* ordered Mg<sub>0.5</sub>Cd<sub>0.5</sub>Se (P3m1, No. 156): PET-OMAD-S (machine-learned potential) enthalpy of formation -0.89 eV atom⁻¹
* MnFe<sub>5</sub>Co<sub>6</sub> (Cmmm, No. 65): PET-OMat-S (machine-learned potential) enthalpy of formation 0.05 eV atom⁻¹
* 1T-TiS2 (P-3m1): DFT-LDA (remark: doubtful: it includes the strain energy of another functional's geometry) enthalpy of formation -1.46 eV atom⁻¹; vs experiment: formation enthalpy -407.1 kJ/mol (hexagonal, 298 K)
* Ti<sub>6</sub>AlGa<sub>2</sub>N<sub>3</sub> (C2/m, No. 12), C2/m order with 33% unlike pairs: r2SCAN meta-GGA enthalpy of formation -1.26 eV atom⁻¹